Formula; Symmetry; Case; Functional; Result
Pd1 Zn1 Zr6; Pm-3, #200; -; GGA-PBEsol; "logarithmic mean energy of the phonons that couple 12.4 meV; London penetration depth without defects 70 nm; coherence length without defects 26 nm; spread of the superconducting gap over the Fermi surface 28 %; product of λ and the phonons' mean square energy 192 meV²"
Sc2Ni2Zn; P4/m; spin-orbit: if heavy; r²SCAN; "logarithmic mean energy of the phonons that couple 13.5 meV; London penetration depth without defects in r2SCAN, with any correction for spin-orbit coupling 62 nm; coherence length without defects in r2SCAN, with any correction for spin-orbit coupling 251 nm; spread of the superconducting gap over the Fermi surface in r2SCAN, with any correction for spin-orbit coupling 33 %; product of λ and the phonons' mean square energy in r2SCAN, with any correction for spin-orbit coupling 151 meV²"
Li1 Se4 Sn3; I4/mmm, #139; -; GGA-PBEsol; "logarithmic mean energy of the phonons that couple 10.4 meV; London penetration depth without defects 78 nm; coherence length without defects 66 nm; spread of the superconducting gap over the Fermi surface 24 %; product of λ and the phonons' mean square energy 124 meV²"
Mg6Rh5Au; Cmmm; -; GGA-PBEsol; "logarithmic mean energy of the phonons that couple 14.3 meV; product of λ and the phonons' mean square energy 53 meV²"
Zr2Ag; I4/mmm; spin-orbit: if heavy; r²SCAN; "logarithmic mean energy of the phonons that couple 10.8 meV; product of λ and the phonons' mean square energy in r2SCAN, with any correction for spin-orbit coupling 73 meV²"
In3 Mg2 Zr1; P4/mmm, #123; spin-orbit: if heavy; r²SCAN; "logarithmic mean energy of the phonons that couple 10.0 meV; London penetration depth without defects in r2SCAN, with any correction for spin-orbit coupling 48 nm; coherence length without defects in r2SCAN, with any correction for spin-orbit coupling 254 nm; spread of the superconducting gap over the Fermi surface in r2SCAN, with any correction for spin-orbit coupling 42 %; product of λ and the phonons' mean square energy in r2SCAN, with any correction for spin-orbit coupling 119 meV²"
In1 N2 Ti3; P63/mmc, #194; -; GGA-PBEsol; "logarithmic mean energy of the phonons that couple 34.4 meV; London penetration depth without defects 85 nm; coherence length without defects 73 nm; spread of the superconducting gap over the Fermi surface 54 %; product of λ and the phonons' mean square energy 978 meV²"